Within r²SCAN+rVV10, TaBa$_3$NaS$_6$ (space group R-3c) is found to have a Na root mean square displacement (1D RMSD) at 0 K of 0.071 Å, a Ba root mean square displacement (1D RMSD) at 0 K of 0.040 Å, a Ta root mean square displacement (1D RMSD) at 0 K of 0.034 Å and a S root mean square displacement (1D RMSD) at 0 K of 0.054 Å. Cu$_2$Sr$_2$S$_3$ (space group C2/m) was studied in DFT-r2SCAN, where its Sr root mean square displacement (1D RMSD) at 0 K equals 0.043 Å, its Cu root mean square displacement (1D RMSD) at 0 K equals 0.053 Å and its S root mean square displacement (1D RMSD) at 0 K equals 0.053 Å. GaLa$_2$N$_3$ (space group C2/c) was studied in DFT-r2SCAN, where its La root mean square displacement (1D RMSD) at 0 K equals 0.034 Å, its Ga root mean square displacement (1D RMSD) at 0 K equals 0.036 Å and its N root mean square displacement (1D RMSD) at 0 K equals 0.061 Å. Within DFT-r2SCAN, La2Fe2O3S2 (space group I4/mmm) is found to have a La root mean square displacement (1D RMSD) at 0 K of 0.033 Å, a Fe root mean square displacement (1D RMSD) at 0 K of 0.049 Å, an O root mean square displacement (1D RMSD) at 0 K of 0.060 Å and a S root mean square displacement (1D RMSD) at 0 K of 0.054 Å.